First-principles data

With DFT-r2SCAN, we obtain for CdHg4SeTe4 (R3m, #160) ((11-20)-plane biaxial strain: +4.5%, cell clamped out of plane) (remark: without LO-TO splitting) a maximum zone-center phonon frequency (no LO-TO splitting) of 154 cm⁻¹.
Calculations on BaLaCuO4 (I4mm, #107) (under biaxial strain of +3% in the (001) plane) with MACE-MPA-0 (machine-learned potential) (remark: without LO-TO splitting) yield a maximum zone-center phonon frequency (no LO-TO splitting) of 472 cm⁻¹.
Calculations on GeBiSe3 (R-3, #148) with rVV10 (remark: without LO-TO splitting) yield a maximum zone-center phonon frequency (no LO-TO splitting) of 293 cm⁻¹.
Calculations on CrCuTe4 (P2/m) (+3% biaxial strain in the (100) plane) with MACE-MPA-0 (machine-learned potential) (remark: without LO-TO splitting) yield a maximum zone-center phonon frequency (no LO-TO splitting) of 194 cm⁻¹.
Calculations on NaGaAs (C2/m, #12) with DFT-r2SCAN (remark: without LO-TO splitting) yield a maximum zone-center phonon frequency (no LO-TO splitting) of 263 cm⁻¹.
Calculations on TiSn2S3Se3 (R3, #146) with rVV10 (remark: without LO-TO splitting) yield a maximum zone-center phonon frequency (no LO-TO splitting) of 320 cm⁻¹.
Calculations on Cu2HgPbS4 (I-42m, #121) (pressurized to 3 GPa) with DFT-r2SCAN (remark: without LO-TO splitting) yield a maximum zone-center phonon frequency (no LO-TO splitting) of 315 cm⁻¹.
Calculations on Cu2SnS2Se (Cmc2_1, #36) with DFT-r2SCAN (remark: without LO-TO splitting) yield a maximum zone-center phonon frequency (no LO-TO splitting) of 348 cm⁻¹.
With MACE-MPA-0 (machine-learned potential), we obtain for Co4HfTiSi4 (Cmmm) (remark: without LO-TO splitting) a maximum zone-center phonon frequency (no LO-TO splitting) of 485 cm⁻¹.
Calculations on niggliite (PtSn) ((11-20)-plane biaxial strain: +1.6%, cell clamped out of plane) with PET-OMAD-S (machine-learned potential) (remark: without LO-TO splitting) yield a maximum zone-center phonon frequency (no LO-TO splitting) of 167 cm⁻¹.
Calculations on TaAg2Ga3 (P4mm, #99) (using the TaAg2Al3 cell parameters) with MACE-MPA-0 (machine-learned potential) (remark: without LO-TO splitting) yield a maximum zone-center phonon frequency (no LO-TO splitting) of 174 cm⁻¹.
Calculations on Ga2Al2NSb3 (R3m, #160) with PET-OMat-S (machine-learned potential) (remark: without LO-TO splitting) yield a maximum zone-center phonon frequency (no LO-TO splitting) of 676 cm⁻¹.
Calculations on Ba2AgAu4As3 (P-4m2, #115) with DFT-r2SCAN (remark: without LO-TO splitting) yield a maximum zone-center phonon frequency (no LO-TO splitting) of 184 cm⁻¹.
With DFT-r2SCAN, we obtain for RbICl2 (P6_3/mmc, #194) (remark: without LO-TO splitting) a maximum zone-center phonon frequency (no LO-TO splitting) of 278 cm⁻¹.
With DFT-PBEsol, we obtain for Au3Cu (I4/mmm, #139) (remark: without LO-TO splitting) a maximum zone-center phonon frequency (no LO-TO splitting) of 165 cm⁻¹.
Calculations on Hg2Zn3Se4Te (R3m, #160) (pressurized to 8 GPa) with MACE-MPA-0 (machine-learned potential) (remark: without LO-TO splitting) yield a maximum zone-center phonon frequency (no LO-TO splitting) of 249 cm⁻¹.